Simulation summary

A Si atom occupying a P lattice site (Si_P) (site 5 of 5) in triclinic Ga5AlP5As (space group P1) (1 in 10) was studied in DFT-HSE06, where its substitution energy equals 1.82 eV.
A Na atom occupying a Ta lattice site (Na_Ta) (next to 4 N and 2 O) in γ-TaNO (1 in 16) was studied in DFT-r2SCAN, where its substitution energy equals 7.18 eV.
Within BEEF-vdW, Zn substituting for Pt in RuPt (space group C2/m) (1 in 18) (remark: doubtful: it includes the strain energy of another functional's geometry) is found to have a substitution energy of -0.66 eV.
Within PET-OMat-S (machine-learned potential), a Bi atom occupying a Te lattice site (Bi_Te) in trigonal MgZn3Se3Te (space group P3m1) (1 in 4) is found to have a substitution energy of 1.89 eV.
Within SevenNet-l3i5 (machine-learned potential), a Cd atom occupying a Pt lattice site (Cd_Pt) in trigonal PtTe2 (space group P-3m1) (1 in 9) is found to have a substitution energy of 1.01 eV.
Within DFT-r2SCAN, a P atom occupying a B lattice site (P_B) in tetragonal Ta3B2 (space group P4/mbm) (1 in 12) is found to have a substitution energy of -0.18 eV.
Within AM05, Co substituting for Pt in Pt2B (space group P63/mmc) (1 in 16) (remark: doubtful: it includes the strain energy of another functional's geometry) is found to have a substitution energy of 0.63 eV.
Within SOGGA, a Si atom occupying a P lattice site (Si_P) (site 2 of 3) in monoclinic In6P3AsSb2 (space group Pm) (1 in 6) is found to have a substitution energy of 1.14 eV.